First-principles data

otherwise H-covered Si(001)-2×1, reaction SiCl4(g) → SiCl3* + Cl* (dissociative adsorption) at the two atoms of one dimer (bare Si and bare Si), 2.36 nm² cell | RPBE//r²SCAN+rVV10 (remark: not checked against measurements) | reactant adsorption energy (negative if bound) 0.20 eV | reaction energy with the separated reactants as the zero of energy, to the product -1.54 eV